Ta3Mo3C4N2 (P2, No. 3) by r2SCAN -> density of states within about 0.4 eV of the Fermi level 0.333 states/eV per atom, shear modulus (Hill average) 224.6 GPa, Young's modulus (Hill average) 554.1 GPa, energy of mixing from TaMoN2 and TaMoC2 in the Pmm2 structure -118.5 meV/atom, Poisson's ratio (Hill average) 0.234, longitudinal speed of sound in a polycrystal 7.421 km/s
IrRh7 (Fm-3m, No. 225), Ni_Ir, 1 in 4 by HSE06 -> density of states within about 0.4 eV of the Fermi level 0.893 states/eV per atom
WPt5 (Cmmm, No. 65), neutral Va_Pt (site 2 of 3), 36-atom cell by r²SCAN+SOC -> density of states within about 0.4 eV of the Fermi level 0.781 states/eV per atom
Co5Pd2Ni (R3m) by r2SCAN -> density of states within about 0.4 eV of the Fermi level 0.940 states/eV per atom, spin polarisation near the Fermi level -69.60 %, largest spin moment on one atom 1.974 μB
TaNb4Se2S2 (C2/m), neutral S interstitial, 27-atom cell by HSE06 -> density of states within about 0.4 eV of the Fermi level 0.376 states/eV per atom
Rh3NiAl4 (P4/mmm, No. 123), Ir_Rh (14-fold site), 1 in 12 by PBEsol -> density of states within about 0.4 eV of the Fermi level 0.359 states/eV per atom
Pt3In2 (P63/mmc), Na substituting for In (site 2 of 3), 1 in 16 by r2SCAN -> density of states within about 0.4 eV of the Fermi level 0.291 states/eV per atom
Mg4Ta3TiN8 (R-3m, No. 166), neutral Va_N (next to 3 Mg, 2 Ta and 1 Ti), 32-atom cell by r2SCAN -> density of states within about 0.4 eV of the Fermi level 0.273 states/eV per atom
PdNb2S6 (C2/m, No. 12) by HSE06+D3(BJ) -> density of states within about 0.4 eV of the Fermi level 0.080 states/eV per atom
ordered Sn0.25Ge0.75 (P3m1, No. 156), neutral Sn_Ge (site 5 of 6), 32-atom cell by rev-vdW-DF2 -> density of states within about 0.4 eV of the Fermi level 0.185 states/eV per atom
Pd5Ni (C2/m, No. 12) by LDA -> density of states within about 0.4 eV of the Fermi level 1.679 states/eV per atom, spin polarisation near the Fermi level -30.46 %, largest spin moment on one atom 0.926 μB
TiPd6Bi (P4/mmm), neutral Bi vacancy, 32-atom cell by WC -> density of states within about 0.4 eV of the Fermi level 0.554 states/eV per atom
YScPt4Al2 (P-6m2, No. 187), Ni_Al, 1 in 8 by r²SCAN+rVV10 -> density of states within about 0.4 eV of the Fermi level 0.488 states/eV per atom
HfZrCTe (P63mc), neutral C interstitial, 32-atom cell by PBEsol -> density of states within about 0.4 eV of the Fermi level 0.286 states/eV per atom
RuSn2 (I4/mcm, No. 140), Cd_Ru, 1 in 8 by mBEEF -> density of states within about 0.4 eV of the Fermi level 0.483 states/eV per atom
MoIr3 (P63/mmc, No. 194) by OFR2 -> density of states within about 0.4 eV of the Fermi level 0.641 states/eV per atom
Cr3Ir (Pm-3n, No. 223), Li_Ir, 1 in 8 by LDA -> density of states within about 0.4 eV of the Fermi level 1.268 states/eV per atom
IrCo2Al3 (P4/mmm, No. 123), In_Ir, 1 in 4 by PBEsol -> density of states within about 0.4 eV of the Fermi level 0.462 states/eV per atom, spin polarisation near the Fermi level 12.65 %, largest spin moment on one atom 0.461 μB
TaWMo2N4 (C2), neutral N vacancy (next to 3 Mo, 1 Ta and 2 W), 24-atom cell by mBEEF -> density of states within about 0.4 eV of the Fermi level 0.381 states/eV per atom
ScZrBi (I4/mmm, No. 139), Hf_Zr, 1 in 10 by HSEsol -> density of states within about 0.4 eV of the Fermi level 0.736 states/eV per atom
TiPt (P4/mmm, No. 123), neutral Va_Pt, 32-atom cell by PBEsol -> density of states within about 0.4 eV of the Fermi level 1.029 states/eV per atom
ordered Ba0.5Sr0.5Al2 (F-43m, No. 216) by PBEsol -> density of states within about 0.4 eV of the Fermi level 0.509 states/eV per atom
Ti3CuZn2 (P4/mmm, No. 123), neutral H_i, 24-atom cell by HISS -> density of states within about 0.4 eV of the Fermi level 0.663 states/eV per atom
Rh3Cu3S8 (R-3m, No. 166), neutral Va_S (next to 2 Cu and 2 Rh), 28-atom cell by r²SCAN+D3(BJ)+SOC -> density of states within about 0.4 eV of the Fermi level 0.533 states/eV per atom